CuZr$_{2}$MoN$_{4}$ (space group P2$_{1}$/m, no. 11); r²SCAN; density 7.39 g/cm³; energy above competing phases 178 meV/atom; cohesive energy 6.05 eV/atom; states at Fermi level 0.10 per eV per atom
OsBeSi (space group Pnma, no. 62); r²SCAN; density 11.08 g/cm³; energy above competing phases 49 meV/atom; cohesive energy 5.97 eV/atom
CaSc$_{2}$Ni (space group P4/nmm, no. 129); r²SCAN; density 3.36 g/cm³; energy above competing phases 160 meV/atom; cohesive energy 3.79 eV/atom; states at Fermi level 0.76 per eV per atom
ordered ScSn$_{0.5}$Ge$_{0.5}$ (space group P2$_{1}$/m, no. 11); r²SCAN; density 5.43 g/cm³; energy above competing phases 40 meV/atom; cohesive energy 4.55 eV/atom; states at Fermi level 0.50 per eV per atom
MnHf$_{2}$TaN$_{5}$ (space group C2/m, no. 12); r²SCAN; density 11.15 g/cm³; energy above competing phases 28 meV/atom; cohesive energy 6.75 eV/atom; states at Fermi level 0.12 per eV per atom
BaHfAg4 (space group Pmma); r²SCAN; density 8.47 g/cm³; energy above competing phases 37 meV/atom; cohesive energy 3.46 eV/atom; states at Fermi level 0.44 per eV per atom
SrCoMnN$_{2}$ (space group C2/m, no. 12); r²SCAN; density 4.86 g/cm³; energy above competing phases 238 meV/atom; cohesive energy 4.30 eV/atom
CoFeSc$_{2}$AlO$_{7}$ (space group P6$_{3}$mc, no. 186); r2SCAN+U; density 4.31 g/cm³; energy above competing phases 50 meV/atom
Pd$_{5}$As$_{3}$ (space group Pbam, no. 55); r2SCAN+rVV10; density 9.82 g/cm³; energy above competing phases 85 meV/atom; cohesive energy 4.22 eV/atom; states at Fermi level 0.41 per eV per atom
V9Cr3Cu3Ga4SiC4 (space group R3), no spin; r²SCAN; density 7.03 g/cm³; cohesive energy 4.95 eV/atom; states at Fermi level 0.508 per eV per atom
CaMnHf2Se6 (space group P2/m); r²SCAN; density 6.08 g/cm³; energy above competing phases 54 meV/atom; cohesive energy 4.85 eV/atom
Li2MnSiO4(O2) (space group P21/m); r²SCAN; density 3.44 g/cm³; energy above competing phases 100 meV/atom; cohesive energy 4.97 eV/atom
CaCoCrWSe$_{6}$ (space group P1, no. 1); r²SCAN; density 6.04 g/cm³; energy above competing phases 98 meV/atom; cohesive energy 4.19 eV/atom; states at Fermi level 0.14 per eV per atom
HgZn$_{2}$Se$_{2}$I$_{2}$ (space group Fmm2, no. 42); r²SCAN; density 5.71 g/cm³; cohesive energy 2.15 eV/atom
Sr$_{2}$WO$_{4}$S (space group P$\bar{1}$, no. 2); r²SCAN; density 5.20 g/cm³; energy above competing phases 61 meV/atom; cohesive energy 5.96 eV/atom
Bi$_{2}$CuCoO$_{6}$ (space group Cm, no. 8); r2SCAN+U+rVV10; density 7.76 g/cm³
SrNbVO$_{6}$ (space group C2/c, no. 15); r²SCAN; density 4.25 g/cm³; energy above competing phases 9 meV/atom; cohesive energy 6.30 eV/atom
ScMoO2 (space group P-1); r²SCAN; density 5.80 g/cm³; energy above competing phases 124 meV/atom; cohesive energy 6.52 eV/atom; states at Fermi level 0.09 per eV per atom
ordered MnTe$_{0.5}$Se$_{0.5}$ (space group P$\bar{6}$m2, no. 187); r²SCAN; density 5.95 g/cm³; energy above competing phases 61 meV/atom; cohesive energy 3.53 eV/atom
BAsO$_{3}$Se (space group P3$_{1}$, no. 144); r2SCAN+rVV10; density 3.37 g/cm³; energy above competing phases 59 meV/atom; cohesive energy 4.99 eV/atom
Fe2NbSb (space group Pmn21); r2SCAN+rVV10; density 8.60 g/cm³; energy above competing phases 257 meV/atom; cohesive energy 4.80 eV/atom; states at Fermi level 0.51 per eV per atom
TiRu2 (space group P-3m1); r²SCAN; density 9.71 g/cm³; energy above competing phases 380 meV/atom; cohesive energy 5.94 eV/atom; states at Fermi level 1.19 per eV per atom
Sr3O(OH)4 (space group P-3m1); r2SCAN+rVV10; density 3.56 g/cm³; energy above competing phases 40 meV/atom; cohesive energy 4.60 eV/atom
CoSnWO$_{6}$ (space group P4$_{2}$nm, no. 102); r2SCAN+U+rVV10; density 7.45 g/cm³; energy above competing phases 63 meV/atom